At the harmonic transition-state theory on optB88-vdW//rev-vdW-DF2 level, the reaction Ta(HF)(NH)F2* → Ta(NH)F2* + HF* on N-terminated ε-TaN(10-11) (remark: the same calculation in rev-vdW-DF2 missed its lab check on barriers; freeing the products takes more than this barrier; a reactant or product has no intact minimum) shows a log10 kf(200 °C) in s⁻¹ of 10.4, a log10 kf(300 °C) in s⁻¹ of 10.7 and a log10 kf(400 °C) in s⁻¹ of 11.0. At the r2SCAN+rVV10 level, BuOH adsorbed on W(110), with half a layer of O in threefold hollows (2×1) (intact molecule, surface coverage 0.88 nm^-2) shows an E_def,surf of 0.24 eV, an adsorbate strain energy (distortion/interaction analysis) of 0.06 eV, an interaction energy of the strained adsorbate and surface in the distortion/interaction analysis of -1.50 eV and a nonlocal correlation contribution to the adsorption energy (dispersion) of -0.46 eV.